{"compound": "C_O defect near the interface between amorphous Al₂O₃ and the amorphous In₃GaZn₂O₈ beneath it", "system": "depth in a-Al₂O₃ = 0.3 Å, relative to interface 1", "method": "TASK", "remark": "one site in one model; includes a wider rearrangement of the stack; an unsure charge correction; the same calculation in HSE06 missed its lab check", "defect level (+6/+4) above EV of a-In₃GaZn₂O₈ [eV]": 1.68}
{"compound": "interstitial-type C defect near the boundary of non-crystalline HfO₂ on non-crystalline In₃GaZn₂O₈", "system": "0.9 Å into the amorphous In3GaZn2O8 from interface 2, bonded to 3 O at charge +4, bonded to 1 In + 2 O at charge +2", "method": "r2SCAN meta-GGA", "remark": "one site in one model; one charge is only metastable; includes a wider rearrangement of the stack; not converged with the cell's size; its depth differs with its charge; the same calculation in HSE06 missed its lab check", "defect level (+4/+3) above EV of a-In₃GaZn₂O₈ [eV]": 3.56, "defect level (+4/+2) above EV of a-In₃GaZn₂O₈ [eV]": 2.21}